Simulation summary

* ordered MgS0.5Se0.5 (P4/mmm), ε_[110] = +1.5%, uniaxial: LDA calculated energy gap 1.95 eV
* CuO (P42/mmc), +2.4% strain along [001], no Poisson relaxation: LAK calculated energy gap 0.00 eV
* ordered Sc0.5In0.5N (P2/m): HSE06 calculated energy gap 2.36 eV
* O1-NiO2 (P-3m1), +1.5% biaxial strain in the (0001) plane, other dimensions held: HSE06 calculated energy gap 2.24 eV
* antifluorite Na2Te: HSE06@PBE calculated energy gap 2.72 eV
* AlNbO4 (P-4m2), on the lattice of ScNbO4: GW (G0W0 from PBE) calculated energy gap 3.08 eV
* Zn2Cd4SeTe5 (Pmm2), under biaxial strain of +2.4% in the (010) plane, other dimensions fixed: LDA calculated energy gap 0.30 eV
* Cu2O (Pn-3m): HSE06 calculated energy gap 2.10 eV [expt.: band gap 2.17 eV (0 K)]
* cubic BN, ε_[111] = -3%, uniaxial: HSE06 calculated energy gap 5.81 eV [expt.: unstrained BN (zincblende, F-43m): band gap 6.4 eV (300 K, indirect)]
* SrGe2O5 (P-1): LDA calculated energy gap 2.43 eV
* ZrVSiGe (Pmm2), -1.2% biaxial strain in the (001) plane: rSCAN calculated energy gap 0.00 eV
* Pb6S5Se (Amm2), pressure: 1 GPa: LDA calculated energy gap 0.80 eV